PBEsol on HSE06 geometries predicts that hydrogen at an interstitial site (H_i) in beta-Si3N4 (charge 0, spin 1/2, about C3h symmetry, nucleus: N with 3 Si at 1.74 Å, 2.44 Å from the atom with the most spin, mean of 3 alike) (remark: this charge is never the stable one) has an isotropic ¹⁴N hyperfine coupling a of 4.04 MHz, an axial ¹⁴N hyperfine coupling b (A∥ = a + 2b) of 2.85 MHz, a quadrupole coupling eQVzz/h of ¹⁴N of -2.11 MHz and a net spin on the atom (in its Voronoi cell) of 0.049 electrons.
DD-PBE0 on HSE06 geometries predicts that titanium incorporated on the gallium sublattice (Ti_Ga) in wurtzite GaN (space group #186) (charge 0, spin 1/2, about Cs symmetry, nucleus: N with 3 Ga at 1.93 to 1.94 Å and 1 Ti at 2.01 Å, 2.01 Å from the atom with the most spin, mean of 2 alike) has an isotropic ¹⁴N hyperfine coupling a of -3.42 MHz, an axial ¹⁴N hyperfine coupling b (A∥ = a + 2b) of 0.55 MHz, a quadrupole coupling eQVzz/h of ¹⁴N of -1.65 MHz and a net spin on the atom (in its Voronoi cell) of 0.013 electrons.
r2SCAN on HSE06 geometries predicts that boron incorporated on the aluminum sublattice paired with a vacant aluminum site (B_Al–Va_Al) in wurtzite AlN (charge 0, spin 3/2, about C1 symmetry, nucleus: N with 1 B at 1.59 Å and 2 Al at 1.93 to 1.94 Å, with the most spin) (remark: in a test radical the isotropic part was over 25% off the all-electron value) has an isotropic ¹⁴N hyperfine coupling a of 17.3 MHz and an axial ¹⁴N hyperfine coupling b (A∥ = a + 2b) of 12.2 MHz.
r2SCAN on HSE06 geometries predicts that a vacancy of N in h-BN (space group P63/mmc) (at the measured lattice, charge 0, spin 1/2, about Cs symmetry, nucleus: N with 3 B at 1.44 to 1.46 Å, 1.44 Å from the atom with the most spin, mean of 2 alike) (remark: in a test radical the isotropic part was over 25% off the all-electron value) has an isotropic ¹⁴N hyperfine coupling a of 6.13 MHz and an axial ¹⁴N hyperfine coupling b (A∥ = a + 2b) of 0.89 MHz.
DD-PBE0 on HSE06 geometries predicts that O on N's site next to a vacancy of Si in Si2N2O (space group Cmc21) (charge -2, spin 1/2, about C1 symmetry, nucleus: N with 2 Si at 1.64 Å, 2.73 Å from the atom with the most spin) has an isotropic ¹⁴N hyperfine coupling a of 36.2 MHz, an axial ¹⁴N hyperfine coupling b (A∥ = a + 2b) of 8.12 MHz, a quadrupole coupling eQVzz/h of ¹⁴N of -1.30 MHz and a net spin on the atom (in its Voronoi cell) of 0.163 electrons.
HSE06 hybrid DFT gives nitrogen at an interstitial site paired with nitrogen at an interstitial site (N_i–N_i) in 4H-SiC (4H polytype, charge -1, spin 1/2, about C1 symmetry, nucleus: N with 1 C at 1.38 Å and 3 Si at 1.80 to 2.01 Å, part of the defect and with the most spin) (remark: this charge is never the stable one) an isotropic ¹⁴N hyperfine coupling a of 13.9 MHz, an axial ¹⁴N hyperfine coupling b (A∥ = a + 2b) of 22.3 MHz, a quadrupole coupling eQVzz/h of ¹⁴N of -3.80 MHz, a field-gradient asymmetry η of 0.27, a net spin on the atom (in its Voronoi cell) of 0.380 electrons and a net s spin on the atom (in its PAW sphere) of 0.010 electrons.